compound  space group  theory  K0 [GPa]
monoclinic Ba1 S4 Sr1 Tl4  P2/m, monoclinic  rVV10  30